Computed values

- Cs2F5ORbV (space group I4mm): PET-OMat-S (machine-learned potential) K0 31 GPa
- chromium platinum phosphide (CrPt5P) (space group P4/mmm): MACE-MPA-0 (machine-learned potential) K0 220 GPa
- vanadium nitride (V4N) (space group Pm-3m): MACE-MPA-0 (machine-learned potential) K0 197 GPa
- intermetallic VMnCoPd (space group Pmmm): DFT (PBEsol) (remark: doubtful) K0 172 GPa
- intermetallic MnIrNiAl (space group Pmmm): r2SCAN meta-GGA (remark: doubtful: it relaxed to a cell whose proportions differ from the given one's by over 8%) K0 198 GPa
- Cd2HgSSe2 (space group Imm2): DFT (PBEsol) K0 55 GPa
- intermetallic LaTa2Sn2 (space group I4/mmm): PET-OMAD-S (machine-learned potential) K0 109 GPa
- ordered Ba0.5Sr0.5PdRh2In4 (space group P2/m): DFT (PBEsol) K0 71 GPa
- intermetallic IrAgCu2Al4 (space group P3m1): MACE-MPA-0 (machine-learned potential) K0 123 GPa
- calcium silver bismuth sulfide (Ca2AgBiS4) (space group P2/m): r2SCAN meta-GGA K0 65 GPa
- Ir2RhTe8 (space group P-1): PET-OMAD-S (machine-learned potential) K0 76 GPa
- O6S2SeYb6 (space group P-31m): r2SCAN meta-GGA K0 138 GPa
- intermetallic V6RhPd (space group Pm-3): r2SCAN meta-GGA K0 223 GPa
- intermetallic Ti3Mo5 (space group Imm2): DFT (PBEsol) K0 204 GPa
- Cu2ZnSiO4 (space group C2/m): MACE-MPA-0 (machine-learned potential) K0 131 GPa
- rock-salt TaC (space group Fm-3m): HSE06 hybrid DFT K0 353 GPa; vs lab value: bulk modulus = 330 GPa
- intermetallic SrIrIn (space group Pnma): DFT (PBEsol) K0 81 GPa
- sodium zinc aluminum selenide (NaZn2AlSe4) (space group I-42m): PET-OMat-S (machine-learned potential) K0 46 GPa
- CaTl2Bi2 (space group Cmcm): PET-MAD-S 1.6 (machine-learned potential) (remark: doubtful: it relaxed to a cell whose proportions differ from the given one's by over 8%) K0 29 GPa
- intermetallic MnOs6Ga6 (space group Immm): PET-OMat-S (machine-learned potential) (remark: doubtful: it relaxed to a cell whose proportions differ from the given one's by over 8%) K0 170 GPa
- tantalum germanide (Ta7Ge) (space group Pm-3), with the lattice vectors of V7Ge: HSE06 hybrid DFT K0 557 GPa
- zirconium cobalt germanide (Zr2CoGe) (space group P2_1/m): PET-OMat-S (machine-learned potential) K0 130 GPa
- intermetallic La2HfRh4Pb3 (space group P-4m2): PET-MAD-S 1.6 (machine-learned potential) K0 109 GPa
- sodium lanthanum yttrium sulfide (Na2LaYS4) (space group P2/m): SevenNet-0 (machine-learned potential) K0 42 GPa